With r2SCAN+rVV10 with HSE06 band edges, we obtain for F-43m SiGe(110) on R-3 SbI3(01-12) a VBM of SiGe relative to SbI3 of 0.891 eV and a CBM of SiGe relative to SbI3 of -0.290 eV.

With r2SCAN+rVV10 with HSE06 band edges, we obtain for P63/mmc Na3Sb(0001) on Imm2 SrSi6N8(010) a VBM of Na3Sb relative to SrSi6N8 of 1.41 eV and a CBM of Na3Sb relative to SrSi6N8 of -2.15 eV.

With r2SCAN+rVV10 with HSE06 band edges, we obtain for Zr3GeO8(103) (I-42m) on a RuAl2(111) (Fddd) substrate a VBM of Zr3GeO8 relative to RuAl2 of -4.69 eV and a CBM of Zr3GeO8 relative to RuAl2 of 0.433 eV.

With r2SCAN+rVV10 with HSE06 band edges, we obtain for GeSe(100) (Pnma) on a SrMg2N2(10-11) (P-3m1) substrate a VBM of GeSe relative to SrMg2N2 of -0.416 eV and a CBM of GeSe relative to SrMg2N2 of -2.03 eV.

With r2SCAN+rVV10 with HSE06 band edges, we obtain for ZnSe(110) (F-43m) on a Gd3BiO3(100) (C2/m) substrate (remark: 4f levels left out) a VBM of ZnSe relative to Gd3BiO3 of -2.41 eV and a CBM of ZnSe relative to Gd3BiO3 of -0.686 eV.

With r2SCAN+rVV10 with HSE06 band edges, we obtain for C2/c Nb2O5(100) on Fm-3m ZrO2(110) a VBM of Nb2O5 relative to ZrO2 of 0.0397 eV and a CBM of Nb2O5 relative to ZrO2 of -0.849 eV.

With r2SCAN+rVV10 with HSE06 band edges, we obtain for PbS(100) (Fm-3m) on a MgS(100) (Fm-3m) substrate a VBM of PbS relative to MgS of 1.48 eV.

Calculations on ZnSiN2(100) (Pna2_1) on a SrO(100) (Fm-3m) substrate, fit 2 with r2SCAN+rVV10 with HSE06 band edges yield a VBM of ZnSiN2 relative to SrO of 0.453 eV and a CBM of ZnSiN2 relative to SrO of 0.558 eV.

With r2SCAN+rVV10 with HSE06 band edges, we obtain for Ho2O3(100) (Ia-3) on a RbHgF3(100) (Pm-3m) substrate (remark: 4f levels left out) a VBM of Ho2O3 relative to RbHgF3 of 0.0799 eV and a CBM of Ho2O3 relative to RbHgF3 of 3.39 eV.

With r2SCAN+rVV10 with HSE06 band edges, we obtain for AgYTe2(001) (P-42_1m) on a KHgF3(100) (Pm-3m) substrate a VBM of AgYTe2 relative to KHgF3 of 1.92 eV and a CBM of AgYTe2 relative to KHgF3 of 1.19 eV.

Calculations on Ca4Bi2O(001) (I4/mmm) on an AgInTe2(001) (I-42d) substrate with r2SCAN+rVV10 with HSE06 band edges yield a VBM of Ca4Bi2O relative to AgInTe2 of 1.15 eV and a CBM of Ca4Bi2O relative to AgInTe2 of 1.28 eV.

Calculations on Pbam Pb3O4(100) on Fm-3m SrF2(111), fit 2 with r2SCAN+rVV10 with HSE06 band edges yield a VBM of Pb3O4 relative to SrF2 of 3.52 eV and a CBM of Pb3O4 relative to SrF2 of -3.80 eV.

Calculations on Ga4GeO8(001) (C2/m) on a GeO2(110) (P4_2/mnm) substrate with r2SCAN+rVV10 with HSE06 band edges yield a VBM of Ga4GeO8 relative to GeO2 of -0.379 eV and a CBM of Ga4GeO8 relative to GeO2 of 0.119 eV.

With r2SCAN+rVV10 with HSE06 band edges, we obtain for Ba3Nb2O8(01-15) (R-3m) on an AlSb(110) (F-43m) substrate a VBM of Ba3Nb2O8 relative to AlSb of -3.69 eV and a CBM of Ba3Nb2O8 relative to AlSb of 0.946 eV.

With r2SCAN+rVV10 with HSE06 band edges, we obtain for NaYS2(10-14) (R-3m) on a K2PtS2(011) (Immm) substrate a VBM of NaYS2 relative to K2PtS2 of -1.24 eV and a CBM of NaYS2 relative to K2PtS2 of -0.463 eV.

With r2SCAN+rVV10 with HSE06 band edges, we obtain for CdS(110) (F-43m) on a Pb2O3(10-1) (P2_1/c) substrate a VBM of CdS relative to Pb2O3 of -0.139 eV and a CBM of CdS relative to Pb2O3 of -0.0162 eV.

With r2SCAN+rVV10 with HSE06 band edges, we obtain for NaTmS2(10-14) (R-3m) on a Si(110) (Fd-3m) substrate, fit 3 (remark: 4f levels left out) a VBM of NaTmS2 relative to Si of -2.02 eV and a CBM of NaTmS2 relative to Si of 0.0276 eV.

Calculations on InAs(100) (F-43m) on a SnS2(0001) (P-3m1) substrate with r2SCAN+rVV10 with HSE06 band edges yield a VBM of InAs relative to SnS2 of 2.06 eV and a CBM of InAs relative to SnS2 of 0.0716 eV.

With r2SCAN+rVV10 with HSE06 band edges, we obtain for Rb2S(110) (Fm-3m) on an As2Se3(010) (P2_1/c) substrate a VBM of Rb2S relative to As2Se3 of -0.240 eV and a CBM of Rb2S relative to As2Se3 of 0.755 eV.

With r2SCAN+rVV10 with HSE06 band edges, we obtain for Zn2V2O7(021) (C2/m) on an AlSb(110) (F-43m) substrate a VBM of Zn2V2O7 relative to AlSb of -3.15 eV and a CBM of Zn2V2O7 relative to AlSb of -1.25 eV.

With r2SCAN+rVV10 with HSE06 band edges, we obtain for ScNiSb(110) (F-43m) on a BiAlO3(11-20) (R3c) substrate a VBM of ScNiSb relative to BiAlO3 of 3.04 eV and a CBM of ScNiSb relative to BiAlO3 of -0.284 eV.

Calculations on MgSe2(110) (Pa-3) on a SrO(100) (Fm-3m) substrate with r2SCAN+rVV10 with HSE06 band edges yield a VBM of MgSe2 relative to SrO of 0.764 eV and a CBM of MgSe2 relative to SrO of -1.34 eV.

With r2SCAN+rVV10 with HSE06 band edges, we obtain for RbF(100) (Fm-3m) on a ScF3(100) (Pm-3m) substrate a VBM of RbF relative to ScF3 of 2.44 eV and a CBM of RbF relative to ScF3 of 1.39 eV.

Calculations on AgAuF4(110) (I4/mcm) on a CuInS2(110) (I-42d) substrate with r2SCAN+rVV10 with HSE06 band edges yield a VBM of AgAuF4 relative to CuInS2 of -0.915 eV and a CBM of AgAuF4 relative to CuInS2 of 0.198 eV.

Calculations on ZrO2(001) (P4_2/nmc) on a Cs2Se3(010) (Cmc2_1) substrate with r2SCAN+rVV10 with HSE06 band edges yield a VBM of ZrO2 relative to Cs2Se3 of -2.84 eV and a CBM of ZrO2 relative to Cs2Se3 of 1.21 eV.

With r2SCAN+rVV10 with HSE06 band edges, we obtain for BAs(110) (F-43m) on a CuInSe2(110) (I-42d) substrate a VBM of BAs relative to CuInSe2 of 0.506 eV and a CBM of BAs relative to CuInSe2 of 1.52 eV.

With r2SCAN+rVV10 with HSE06 band edges, we obtain for AgAlS2(101) (I-42d) on an AlSb(110) (F-43m) substrate a VBM of AgAlS2 relative to AlSb of -1.43 eV and a CBM of AgAlS2 relative to AlSb of 0.207 eV.

Calculations on I-42d CuInS2(110) on Fm-3m Li3Sb(110) with r2SCAN+rVV10 with HSE06 band edges yield a VBM of CuInS2 relative to Li3Sb of -1.16 eV and a CBM of CuInS2 relative to Li3Sb of -1.00 eV.

Calculations on BiOCl(001) (P4/nmm) on a WSe2(0001) (P6_3/mmc) substrate with r2SCAN+rVV10 with HSE06 band edges yield a VBM of BiOCl relative to WSe2 of -3.14 eV and a CBM of BiOCl relative to WSe2 of -1.20 eV.

Calculations on PrSF(001) (P4/nmm) on a PdS(001) (P4_2/m) substrate with r2SCAN+rVV10 with HSE06 band edges (remark: 4f levels left out) yield a VBM of PrSF relative to PdS of -0.358 eV and a CBM of PrSF relative to PdS of 0.838 eV.

With r2SCAN+rVV10 with HSE06 band edges, we obtain for InAs(110) (F-43m) on a Te(10-10) (P3_121) substrate a VBM of InAs relative to Te of -0.506 eV and a CBM of InAs relative to Te of -0.627 eV.

Calculations on GeTe(110) (Fm-3m) on a BaSnO3(110) (Pm-3m) substrate, fit 2 with r2SCAN+rVV10 with HSE06 band edges yield a VBM of GeTe relative to BaSnO3 of 3.16 eV and a CBM of GeTe relative to BaSnO3 of 0.854 eV.